Simulation summary

When an isolated neutral Mn–Co atom pair (lowest state found, E(AB) − E(A) − E(B)) is calculated with scalar-relativistic ωB97M-V (remark: not checked against measurements), the pair potential V(r) at r = 2 Å is 0.752 eV.
We ran scalar-relativistic Hartree-Fock on an isolated pair of neutral F and Ti atoms (lowest electronic state found, head-on collision, by centre-of-mass energy) (remark: not checked against measurements) and found that its turning-point distance for a collision energy of 1000 eV is 0.3807 Å and its turning-point distance for a collision energy of 3000 eV is 0.234 Å.
When the reaction O-H* + HfCp2Me2 → O-Hf(C5H5)Me2* + CpH (HfCp2Me2 = bis(cyclopentadienyl)dimethylhafnium) on methylated amorphous SiO2 (a model of SiOCH), with 2.8 Si-CH3 and 1.4 OH per nm² (1.45 nm² cell, gas at 10 Pa) is calculated with transition-state theory on r2SCAN+rVV10 (remark: this method missed its lab check on sticking probabilities; one patch of a glass that a learned potential made; the slab may have a lower form; with estimated vibrations), the log10 of the site-normalized net reaction rate in s⁻¹ at 150 °C, with competing channels neglected is -8.2, the log10 of the site-normalized net reaction rate in s⁻¹ at 250 °C, with competing channels neglected is -7.2, the log10 of the site-normalized net reaction rate in s⁻¹ at 350 °C, with competing channels neglected is -6.5 and the log10 of the site-normalized net reaction rate in s⁻¹ at 450 °C, with competing channels neglected is -6.0.
When polar orthorhombic (Pca21) HfO2 with uncompensated vacancies on 1.56% of the O sites (stress-free, Hf32O63 cell, uniform polarization reversal with oxygen crossing the cation planes, through Pbcm) is calculated with r2SCAN+rVV10, the VTS per cation is 32.09 Å³ and the calculated band gap (at the transition state) is 2.49 eV.
We ran optB88-vdW//rev-vdW-DF2 on the reaction Mo(NH2)Cl* → MoCl* + NH2* on Mo/N-terminated β-Mo2N(001) (remark: the same calculation in rev-vdW-DF2 missed its lab check; the program warned about an electronic state) and found that its activation energy (Ea) relative to the adsorbed reactant state is 1.21 eV.
When the reaction F(g) → F(surface) on initially bare NiAl(110), after adsorbing 13.0 F per nm² (0.92 nm² cell) is calculated with RPBE//r2SCAN+rVV10 (remark: r2SCAN+rVV10 missed its lab check; a rebuilt layer, which a real surface needn't reach), the mean ΔE_rxn from zero up to this coverage is -4.84 eV.
When the gas-phase dissociative ionization e⁻ + nPrSH → CH2CH2SH + CH3⁺ + 2 e⁻ (parent molecule: 1-propanethiol) is calculated with r2SCAN-D4//ωB97X-D3(BJ) (remark: not checked against measurements), the thermochemical onset at 0 K is 13.51 eV.
When brittle cleavage parallel to the (001) crystallographic plane of Al3V (I4/mmm, tetragonal) (D022 structure, cut between atomic planes 2.06 Å apart, with Al outermost on one side and V and Al on the other) is calculated with r2SCAN (remark: not checked against measurements; r2SCAN probably overstates the clean faces' magnetism), the relaxed work of separation W_sep in the 1×1 surface cell (both surfaces combined) is 4.33 J m⁻², the rigid decohesion energy (sum over both surfaces, no relaxation) is 4.40 J m⁻², the peak tensile stress in unrelaxed cleavage is 28.6 GPa, the opening δ at σ_max is 0.64 Å and the unrelaxed work of separation per bond broken is 0.48 eV.
When the gas-phase dissociative electron attachment e⁻ + P(vinyl)2 → P(vinyl)⁻ (rearranged) + C2H3 is calculated with CCSD(T)//ωB97X-D3(BJ) (remark: not checked against measurements), the thermochemical onset at 0 K is 2.40 eV.
When a vacancy of O in monoclinic ZrO2 (P21/c) (charge -1, spin 1/2, on the O site with 4 Zr at a mean 2.21 Å, about C1 symmetry, nucleus: Zr with 6 O at 2.11 to 2.22 Å, 3.31 Å from the atom with the most spin) is calculated with PBEsol on HSE06 geometries (remark: hardly checked against measurements for such a metal; the orbital term is left out, and may be large; the isotropic part lacks core polarization), the axial hyperfine parameter b of ⁹¹Zr (defined by A∥ = a + 2b) is -7.55 MHz.
We ran r2SCAN molecular dynamics on one impact of a neutral 4 eV Xe atom on bare Pt(111) slab (45° off normal, 0 K slab, initial line of flight 1.08 and 1.87 Å from two Pt atoms of the top layer, depth z positive into the slab from the outermost host atom) (remark: one trajectory, not a mean) and found that its substrate kinetic energy Ek at 161.1 fs is 0.49 eV, its substrate kinetic energy Ek at 173.1 fs is 0.63 eV, its substrate kinetic energy Ek at 245.1 fs is 0.48 eV, its substrate kinetic energy Ek at 281.1 fs is 0.39 eV, its substrate kinetic energy Ek at 317.1 fs is 0.56 eV and its substrate kinetic energy Ek at 389.1 fs is 0.85 eV.
We ran r2SCAN on Cl migration by the vacancy mechanism in cubic Y2O3 (Ia-3) (path: the lowest for long-range travel, on O's site, paired with a vacancy of O, charge +3) (remark: a rival form or path lies close; not checked against measurements) and found that its lowest principal value of the elastic dipole difference, saddle point minus orientation-averaged ground state (positive = expansive) is -1.3 eV, its intermediate principal value of the saddle-point elastic dipole tensor relative to the orientation-averaged ground state (positive = expansive) is 3.8 eV and its largest principal value of the saddle-point elastic dipole tensor relative to the orientationally averaged ground-state dipole tensor (positive for lattice expansion) is 12.6 eV.
We ran ωB97M-V//ωB97X-D3(BJ) on the oxidative addition reaction RhH(CO)3 + NH3 → RhH2(NH2)(CO)3 in the gas phase and found that its Eckart tunnelling factor κ at 100 °C for the highest TS is 2.4, its Eckart tunnelling factor κ at 200 °C for the highest TS is 1.7, its Eckart tunnelling factor κ at 300 °C for the highest TS is 1.4 and its Eckart tunnelling factor κ at 400 °C for the highest TS is 1.3.
We ran ωB97M-V//ωB97X-D3(BJ) on gaseous 2-C4F6 (name: hexafluoro-2-butyne) and found that its C 2p contribution to the orbital from which the electron is removed in vertical ionisation is 84 %, its F 2p contribution to the orbital from which the electron is removed in vertical ionisation is 10 %, its fraction of the orbital vacated by vertical ionization not spanned by the occupied free-atom shells is 6 % and its rms radius of the orbital vacated by ionization without geometry relaxation is 1.4 Å.
When the transition state in the aqueous cleavage of the Si-H bond of Si(SiH3)3-H (a cluster model of silicon) by H3PO4 (3 further explicit waters, etchant at 1 mol/L, direct path with no adduct; at this point: Si-O forms, Si-H breaks and 2 H transfers) is calculated with ωB97M-V/SMD//B3LYP-D4, the Wiberg bond index of the Si–H bond to the leaving group is 0.42, the intrinsic atomic orbital (IAO) charge on the Si center is 0.30 e, the leaving-hydrogen IAO charge is -0.30 e and the Si-O WBO (bond being formed) is 0.40.
When Sn on Ga's site next to interstitial H in beta-Ga2O3 (C2/m) (charge 0, at a 6-fold site of Ga, Cs symmetry, local vibrational mode: the 2nd highest of 3) is calculated with HSE06 at r2SCAN's lattice, the ν_harm is 1517 cm^-1.
We ran transition-state theory with Eckart tunneling on ωB97M-V//ωB97X-D3(BJ) on the gas-phase reaction between BCl3 and SiCl3 yielding BCl2 and SiCl4 by abstraction and found that its log10 of the high-pressure-limit rate constant (cm³ molecule⁻¹ s⁻¹) at 100 °C is -23.8, its log10 of the high-pressure-limit rate constant (cm³ molecule⁻¹ s⁻¹) at 200 °C is -21.9, its log10 of the high-pressure-limit rate constant (cm³ molecule⁻¹ s⁻¹) at 300 °C is -20.6 and its log10 of the high-pressure-limit rate constant (cm³ molecule⁻¹ s⁻¹) at 400 °C is -19.7.
We ran PBEsol on the Σ83 (735)[11-2] symmetric tilt grain boundary in CsCl-type IrAl (remark: not checked against measurements) and found that its work of separation per unit area is 3.50 J m⁻².
We ran r2SCAN+rVV10 on gallium-doped Hf0.5Zr0.5O2 in the polar Pca2_1 phase, Ga on 6.25% of cation sites with compensating V_O on 1.56% of O sites (epitaxially strained to the (111) plane of the polar phase at +1% biaxial strain, in its own lowest-energy orientation, single Hf15Zr15Ga2O63 SQS) (remark: not checked against measurements) and found that its calculated band gap (counting any defect levels) is 3.96 eV.
We ran rev-vdW-DF2//PBE0-D3(BJ) on the gas-phase reaction SiCl3OCH(CH2N(CH3)2)(CH3) → CH3N(CH3)CH2CHCH2 + SiCl3OH (remark: not checked against measurements) and found that its reaction enthalpy ΔrH at T = 298 K is 73.6 kJ mol⁻¹.
We ran r2SCAN-D4//ωB97X-D3(BJ) on the gas-phase abstraction Al(CH3CH(CH3)O)(CH3)2 + CH3 → Al(CH3C(CH3)O)(CH3)2 + CH4 (remark: the same calculation in ωB97M-V missed its lab check on activation energies) and found that its Δ‡H at 298 K (doublet PES, referenced to separated reactants) is 12.6 kJ mol⁻¹.
We ran harmonic transition-state theory on r2SCAN+rVV10//rev-vdW-DF2 on the surface reaction TiBr4* + SiI3* ⟶ TiBr3* + SiBrI3* on the Si-terminated C54-TiSi2(111) slab (remark: the same calculation in rev-vdW-DF2 missed its lab check on barriers; further bonds break past the saddle) and found that its log10 of the forward rate constant in s⁻¹ at 200 °C, per site at unit coverages is 4.0, its log10 of the forward rate constant in s⁻¹ at 300 °C, per site at unit coverages is 5.7, its log10 of the forward rate constant in s⁻¹ at 400 °C, per site at unit coverages is 6.9 and its log10 of the backward rate constant in site⁻¹ s⁻¹ at 300 °C and unit coverages is 13.1.
When an interstitial N2 molecule in amorphous In-Ga-Zn oxide (In:Ga:Zn = 2:2:1) (at a site beside a void where it rests at charge 0 as an N2 molecule, with N bonded to no metal, and N bonded to no metal, Fermi level at the conduction band minimum, against N2 gas) is calculated with DD-PBE0 (remark: a learned potential made the glass; not checked against measurements; without dispersion; one site in one model), the ΔEf (charge 0) is 1.45 eV.
We ran r2SCAN with semicore states on an O atom (bonded to 3 In at 2.07 to 2.10 Å) in a-InGaZnO (In:Ga:Zn = 5:1:3) (undefected host, quenched structure no. 2) (remark: such values missed their lab check; a learned potential made the glass) and found that its ¹⁷O quadrupole coupling constant (C_Q) is 3.62 MHz.
We ran CCSD(T)//PBE0-D3(BJ) on the gas-phase reaction TaMe4 → TaMe3 + Me (remark: a ground state's spin is unsure) and found that its bond dissociation enthalpy at 298 K is 290.4 kJ mol⁻¹.
We ran ωB97X-D3(BJ) on gaseous 4-MeOC6H4NH2⁺ (doublet, cation of: 4-methoxyaniline) and found that its bond length r(N-H) is 1.010 Å, its bond length r(N-C) is 1.334 Å, its length of the shortest C-C bond is 1.363 Å, its length of the longest carbon–carbon bond is 1.435 Å, its shortest distance between bonded carbon and hydrogen atoms is 1.090 Å and its maximum C–H bond length is 1.100 Å.
When the gas-phase reaction AlMe2(OiPr) → AlMe2(OH) + propene is calculated with CCSD(T)//PBE0-D3(BJ) (remark: not checked against measurements), the reaction enthalpy ΔHr at T = 298 K is 53.7 kJ mol⁻¹.
We ran r2SCAN+rVV10 on a short-circuited Mo(110)/Hf0.5Zr0.5O2(001)/Mo(110) capacitor with a polar Pca2_1 film (8 cation planes thick, ordered alloy, bcc Mo strained to fit the film, abrupt single-domain model, polarization counted from cubic fluorite, polarized from bottom to top, with one O vacancy between cation planes 1 and 2 from the bottom, on a site that is fourfold in the bulk, one per 79 Å², neutral cell, planes counted from the interface that the polarization points away from) (remark: not checked against measurements; the defect is spread over several sites) and found that its mean cation Bader charge q_Bader in cation plane 1 is 2.38 e, its mean cation Bader charge q_Bader in cation plane 2 is 2.65 e, its mean cation Bader charge q_Bader in cation plane 3 is 2.67 e, its mean cation Bader charge q_Bader in cation plane 4 is 2.67 e, its mean cation Bader charge q_Bader in cation plane 5 is 2.67 e and its mean cation Bader charge q_Bader in cation plane 6 is 2.67 e.
When W in place of Hf at the 180° domain wall on (010) in polar orthorhombic (Pca21) Hf0.5Zr0.5O2 (with the tetragonal pattern reversed and the polar layers in register, which is locally Pbca, cations ordered in planes that alternate along c, charge +2, defect at (0, 0, 0) of the non-polar parent's cell, one defect per 53 Å² of wall, wall moving with oxygen crossing the cation plane) is calculated with HSE06 on r2SCAN+rVV10 geometries (remark: not checked against measurements), the total barrier to moving the same area of domain wall with no defect present is 0.849 eV.
When ZrPbO3 (R3c, rhombohedral) is calculated with PBEsol (remark: not checked against measurements; the cell is polar, so this may be a frozen ferroelectric's response), the total (electronic + ionic) dielectric constant (at 0 K) is 71.0.
We ran r2SCAN+rVV10 on the reaction Si-C + HF → Si-F + H-C of one molecule with one Si-C bond in amorphous silicon oxycarbide with 9% C and no H (modelled as Si42C10O64) (at one 2.05 Å bond picked for a low transition state, with the attacked Si bonded to 2 O and 2 C, and the leaving C to 4 Si at angles of 100°, 101° and 113° to the bond, before the molecule comes) (remark: the glass is a bond-switching model) and found that its attacked-Si Bader charge is 2.95 e and its Bader charge of the leaving carbon is -2.66 e.
We ran PBEsol on HSE06 geometries on a substitutional Ni dopant (NiSi) in diamond cubic Si (Fd-3m, cubic) (charge -1, spin 1/2, about Cs symmetry, nucleus: Si with 4 Si at 2.35 to 2.40 Å, 3.64 Å from the atom with the most spin, mean of 4 alike) (remark: not the lowest state that a search found; the ground state is unsure) and found that its net spin within the atom's Voronoi cell is 0.020 electrons.